First-principles data

Q: What does RPBE ΔSCF on r2SCAN+rVV10 geometries give for a surface Co atom (bonded to H and 9 Co, and to Si of the adsorbate; 0.1 Å above the adsorbate-free surface's top heavy atom) beside reacted SiH(NMe2)3 (split into C6H18N3Si (on Co) and H (on Co)) on pristine cobalt (0001) substrate (surface concentration Γ = 1.19 nm⁻²) (remark: its lab check passed, but had no case like this; other products may be lower; about the mean of a spin-split line)?
A: The ΔE$_B$(Co 2p3/2) relative to the substrate line is -0.02 eV.